r2SCAN+rVV10 run on NaBaAgSnSe4 (I-4) finished: hole effective mass mh* in the (001) plane = 0.69 m0, effective mass of holes in the c direction = 2.2 m0
DFT-r2SCAN run on Cs3RbTc2O8 (C2/m) finished: mh* (∥ b) = 6.2 m0, hole effective mass along the a axis = 8.6 m0, effective mass of holes in the c direction = 44 m0
r2SCAN+rVV10 run on C13H16O4 (P21) finished: mh* (∥ b) = 5.2 m0, effective mass of holes at 26° to the a-axis = 23 m0
DFT-r2SCAN run on KBaPaO4 (potassium barium protactinium oxide) (I4mm) finished: hole effective mass mh* in the (001) plane = 7.2 m0, effective mass of holes in the c direction = 4.7 m0
DFT-r2SCAN run on kaliochalcite (KCu2H3S2O10) finished: mh* (∥ b) = 5.3 m0, effective mass of holes at 8° to the a-axis = 6.3 m0
r2SCAN+rVV10 run on Cs3CeAc3S8 (R-3m) finished: hole effective mass mh* in the (001) plane = 1.5 m0, effective mass of holes in the c direction = 2.2 m0
r2SCAN+rVV10 run on VN3S2Cl2 (P-1) finished: hole mass along an axis tilted 7° from [011] = 2.7 m0, hole mass along an axis tilted 21° from [1−11] = 5.4 m0, hole mass along an axis tilted 19° from [11−1] = 7.2 m0
DFT-r2SCAN run on KIn5S8 (C2/m) finished: hole mass 16° off the c-axis = 0.69 m0, mh* (∥ b) = 1.4 m0, hole effective mass at 16° from the normal to the bc plane = 5.2 m0
DFT-r2SCAN run on Cd4ZnS5 (R3m) finished: hole effective mass mh* in the (001) plane = 0.76 m0, effective mass of holes in the c direction = 3.4 m0
r2SCAN+U run on LiFeW2O8 (C2/c) finished: hole effective mass at 10 degrees from the direction perpendicular to the ab plane = 2.3 m0, effective mass of holes at 10° to the a-axis = 7.2 m0, mh* (∥ b) = 8.3 m0
DFT-r2SCAN run on GaPO3Se (P1) finished: hole mass along an axis tilted 18° from [101] = 2.7 m0, hole effective mass at 15° from the normal to the ac plane = 4.8 m0, effective mass of holes at 25° to the a-axis = 14 m0
DFT-r2SCAN run on PbAsF5 (P1) finished: hole mass along an axis tilted 22° from [110] = 1.5 m0, hole mass along an axis tilted 17° from [1−11] = 3.1 m0, hole mass along an axis tilted 22° from [011] = 5.2 m0